Calculated properties

lithium iron(III) oxide (LiFeO2) (P2/c, monoclinic) / DFT-PBEsol / atomic volume 8.7 Å3/atom
SnSi2Ge3 (I-4m2, tetragonal), +2% [001] uniaxial strain / r2SCAN-L / atomic volume 24.0 Å3/atom
InBNP (P3m1), at 10 GPa / vdW-DF-cx / atomic volume 12.9 Å3/atom
Au3Sn (Pmmn, orthorhombic) / DFT-HSE06 / atomic volume 19.1 Å3/atom
LaCo2B2 (I4/mmm, tetragonal), (001) biaxial strain, ε = -3% / DFT-r2SCAN / atomic volume 12.8 Å3/atom
Cu2MnSnSSe3 (Cm, monoclinic) / DFT-r2SCAN / atomic volume 22.8 Å3/atom
KNa2TlBrCl3 (Pm) / DFT-PBEsol / atomic volume 27.4 Å3/atom
K4Na2Li2TeSe3 (Fmm2, orthorhombic) / DFT-PBEsol / atomic volume 27.7 Å3/atom
PtNi2Ga (P4/mmm, tetragonal) / DFT-PBEsol / atomic volume 12.3 Å3/atom
AsOF (P21, monoclinic) / rVV10 / atomic volume 16.6 Å3/atom
Al2Se5 (C2/m) / r2SCAN+rVV10 / atomic volume 24.9 Å3/atom
RbCdClBr2 (P21/m, monoclinic) / DFT (LDA) / atomic volume 29.6 Å3/atom